Computed values

1. monoclinic HfTiSe4 [C2/m, No. 12], -2.25% equibiaxial strain in (001): PBE+D3(BJ) longest distance from Hf to its first shell of neighbours 2.640 Å, strain normal to the (001) plane 1.540 %
2. Sn2GeSi [P-4m2]: PET-MAD-S 1.6 (machine-learned potential) formation energy 0.1 eV per atom
3. rhombohedral Hf3Si3N8 [R3, No. 146]: PBE formation energy -1.1 eV per atom
4. Ag2InGaTe4 [Ama2], +2% biaxial strain in the (001) plane: PBE volume 34 Å³ per atom
5. monoclinic GeSi9C2 [Cm, No. 8]: PET-OMAD-S (machine-learned potential) formation energy 0.2 eV per atom
6. rhombohedral MgZn5O6 [R3, No. 146], at a pressure of 6 GPa: PBE volume 12 Å³ per atom
7. monoclinic Pb2SiSe4 [P21/c, No. 14], uniaxial strain ∥ [001]: +3%, transverse dimensions constant: r2SCAN calculated band gap 2.1 eV
8. tetragonal Ba2RuNbO6 [P4/mmm, No. 123], +1.5% equibiaxial strain in (110): LDA volume 13 Å³ per atom